DFT results

hydroxylated α-cristobalite SiO2(101) (single silanols, 4.9 OH/nm²), band of the O-H stretch of weakly hydrogen-bonded OH bonded to Si (the higher in wavenumber of 2 such; 2 modes per cell) at the reacting site before the step Hf-O-H* + ZrCl4 → Hf-O-ZrCl3* + HCl (earlier: HfCl4 binds at O-H and loses Cl as HCl, then H2O replaces the grafted group's Cl with OH, releasing HCl (three times)), computational cell 1.6 nm² in area by r2SCAN+rVV10 (remark: such values missed their lab check in r2SCAN+rVV10) -> harmonic wavenumber (intensity-weighted mean) 3762 cm-1, harmonic wavenumber with D in place of H 2740 cm-1